With r²SCAN+rVV10, we obtain for one triplet O2 molecule in SiO2 (amorphous, Si:OH = 6:1, model formula Si36O75H6) (at rest in the lowest-energy site of one cell, centered 2.93 Å from the nearest atom of the pristine glass, shortest contact O–H 2.77 Å) (remark: the glass is a bond-switching model; the search can miss sites where the gas takes an electron or reacts) a Bader charge of the molecule of -0.02 e, a share of the free molecule's spin that stays on it of 0.99, a bond length in the molecule of 1.224 Å, a largest displacement of an atom of the glass of 0.07 Å and a strain energy of the glass of 0.01 eV.
With r²SCAN+rVV10, we obtain for one Cl2 molecule in a-SiOCN containing 11 at.% H (Si40O40N18C10H14 cell) (at one cell's bottleneck, in a ring of 8 Si, 1 C, 2 N and 5 O atoms, centred 2.14 Å from the nearest atom of the undisturbed glass, closest contact Cl to H 2.41 Å, at the transition state) (remark: the glass is a bond-switching model; for the intact gas, which may also react with the glass) a Bader charge of the molecule of 0.01 e, a bond length in the molecule of 1.981 Å, a largest displacement of an atom of the glass of 0.22 Å and a strain energy of the glass of 0.27 eV.
With r²SCAN+rVV10, we obtain for one H2 molecule in amorphous SiN:H containing 20 at.% hydrogen (modeled as Si44N62H26) (at one cell's bottleneck, in a ring of 10 Si and 10 N atoms, centred 1.52 Å from the nearest atom of the undisturbed glass, closest contact H to H 1.73 Å, at the transition state) (remark: the glass is a bond-switching model) a Bader charge of the molecule of -0.01 e, a bond length in the molecule of 0.742 Å, a largest displacement of an atom of the glass of 0.30 Å and a strain energy of the glass of 0.13 eV.
With r²SCAN+rVV10, we obtain for one CO2 molecule in Si32P4O74 model of phosphosilicate glass with one phosphorus atom per eight silicon atoms (at rest in the lowest-energy site of one cell, centered 2.64 Å from the nearest atom of the pristine glass, shortest contact C–O 2.68 Å) (remark: the glass is a bond-switching model) a Bader charge of the molecule of -0.02 e, a longest bond length in the molecule of 1.168 Å, a largest displacement of an atom of the glass of 0.12 Å and a strain energy of the glass of 0.03 eV.
With r²SCAN+rVV10, we obtain for one NH3 molecule in a-SiO2 (normal density, bond-switching model) (transition-state structure in the ring of 7 Si and 7 O forming one cell's limiting constriction, whose centre lies 2.23 Å from the nearest atom of the undistorted network, shortest contact 1.87 Å from guest H to host O) (remark: the glass is a bond-switching model; a lower path may be missing) a Bader charge of the molecule of 0.03 e, a longest bond length in the molecule of 1.017 Å, a largest displacement of an atom of the glass of 0.29 Å and a strain energy of the glass of 0.36 eV.
With r²SCAN+rVV10, we obtain for one H2 molecule in Ga2O3 (amorphous) (at rest in the lowest-energy site of one cell, centered 2.41 Å from the nearest atom of the pristine glass, shortest contact H–O 2.16 Å) (remark: a learned potential made the glass; for the intact gas, which may also react with the glass) a Bader charge of the molecule of -0.01 e, a bond length in the molecule of 0.749 Å, a largest displacement of an atom of the glass of 0.10 Å and a strain energy of the glass of 0.04 eV.
Calculations on one CO molecule in a-Si:H with C_H = 10 at.% (simulation cell: H12Si108) (transition state at the bottleneck of one cell, ring of 11 Si atoms, centered 1.27 Å from the nearest atom of the unperturbed glass, shortest contact C–H 2.22 Å) with r²SCAN+rVV10 (remark: a learned potential made the glass; for the intact gas, which may also react with the glass; the gas is partly an ion, which semilocal DFT favours) yield a Bader charge of the molecule of -0.36 e, a bond length in the molecule of 1.168 Å, a largest displacement of an atom of the glass of 0.94 Å and a strain energy of the glass of 0.86 eV.
Calculations on one N2 molecule in amorphous HfSiO4 (at one cell's bottleneck, in a ring of 3 Hf, 4 Si and 7 O atoms, centred 1.52 Å from the nearest atom of the undisturbed glass, closest contact N to Hf 2.27 Å, at the transition state) with r²SCAN+rVV10 (remark: a learned potential made the glass) yield a Bader charge of the molecule of -0.08 e, a bond length in the molecule of 1.107 Å, a largest displacement of an atom of the glass of 0.98 Å and a strain energy of the glass of 1.57 eV.
Calculations on one triplet O2 molecule in methylated silica glass (SiCOH) with three Si atoms for every two methyl groups (simulation cell Si27C18O45H54) (at rest in the lowest-energy site of one cell, centered 2.82 Å from the nearest atom of the pristine glass, shortest contact O–H 2.61 Å) with r²SCAN+rVV10 (remark: the glass is a bond-switching model; the search can miss sites where the gas takes an electron or reacts) yield a Bader charge of the molecule of -0.02 e, a share of the free molecule's spin that stays on it of 0.99, a bond length in the molecule of 1.225 Å, a largest displacement of an atom of the glass of 0.15 Å and a strain energy of the glass of 0.00 eV.
Calculations on one H2O molecule in ZrO2 (amorphous) (at rest in the lowest-energy site of one cell, centered 2.1 Å from the nearest atom of the pristine glass, shortest contact H–O 1.40 Å) with r²SCAN+rVV10 (remark: a learned potential made the glass; for the intact gas, which may also react with the glass) yield a Bader charge of the molecule of -0.03 e, a longest bond length in the molecule of 1.037 Å, a largest displacement of an atom of the glass of 0.31 Å and a strain energy of the glass of 0.80 eV.
Calculations on one triplet O2 molecule in hydrogenated amorphous silicon carbonitride (SiCN:H) with 39% H (modelled as Si36N22C28H54) (at one cell's lowest site, centred 2.19 Å from the nearest atom of the undisturbed glass, closest contact O to H 2.48 Å, at rest) with r²SCAN+rVV10 (remark: the glass is a bond-switching model; the search can miss sites where the gas takes an electron or reacts) yield a Bader charge of the molecule of -0.05 e, a share of the free molecule's spin that stays on it of 0.98, a bond length in the molecule of 1.226 Å, a largest displacement of an atom of the glass of 0.46 Å and a strain energy of the glass of 0.03 eV.
Calculations on one CO2 molecule in borophosphosilicate glass (Si28B6P4O75, B:P:Si = 3:2:14) (saddle-point configuration, bottleneck ring of one model cell (5 Si, 3 B, 1 P, 9 O), center-to-nearest-atom distance 1.69 Å in the undisturbed glass, minimum contact distance 2.37 Å (C···O)) with r²SCAN+rVV10 (remark: the glass is a bond-switching model) yield a Bader charge of the molecule of -0.06 e, a longest bond length in the molecule of 1.172 Å, a largest displacement of an atom of the glass of 0.84 Å and a strain energy of the glass of 0.90 eV.
With r²SCAN+rVV10, we obtain for one NH3 molecule in amorphous Si36F8O68 representing fluorosilicate glass (SiOF) with 7 at.% F (transition state with closest guest–host pair H···F at 1.89 Å, in one cell's bottleneck centred 2.37 Å from the nearest atom of the glass without the guest) (remark: the glass is a bond-switching model) a Bader charge of the molecule of 0.04 e, a longest bond length in the molecule of 1.017 Å, a largest displacement of an atom of the glass of 0.49 Å and a strain energy of the glass of 0.25 eV.
Calculations on one CO molecule in carbon-doped oxide (SiCOH) with one CH3 per Si (amorphous Si22C22O33H66 model) (transition state with closest guest–host pair O···H at 2.34 Å, in one cell's bottleneck centred 1.76 Å from the nearest atom of the glass without the guest) with r²SCAN+rVV10 (remark: the glass is a bond-switching model) yield a Bader charge of the molecule of -0.02 e, a bond length in the molecule of 1.139 Å, a largest displacement of an atom of the glass of 1.24 Å and a strain energy of the glass of 0.23 eV.
Calculations on one Cl2 molecule in organosilicate glass (SiCOH) with CH2 as a quarter of its bridges (modelled as Si32C16O48H32) (at one cell's lowest site, centred 3.21 Å from the nearest atom of the undisturbed glass, closest contact Cl to O 2.70 Å, at rest) with r²SCAN+rVV10 (remark: the glass is a bond-switching model; for the intact gas, which may also react with the glass) yield a Bader charge of the molecule of -0.04 e, a bond length in the molecule of 2.002 Å, a largest displacement of an atom of the glass of 0.06 Å and a strain energy of the glass of 0.01 eV.
With r²SCAN+rVV10, we obtain for one HCl molecule in amorphous silicon oxycarbide with 9% C and no H (modelled as Si42C10O64) (at one cell's bottleneck, in a ring of 12 Si, 1 C and 11 O atoms, centred 2.72 Å from the nearest atom of the undisturbed glass, closest contact H to O 1.94 Å, at the transition state) (remark: the glass is a bond-switching model; for the intact gas, which may also react with the glass; the top is approximate, as no saddle converged) a Bader charge of the molecule of -0.01 e, a bond length in the molecule of 1.286 Å, a largest displacement of an atom of the glass of 0.09 Å and a strain energy of the glass of 0.04 eV.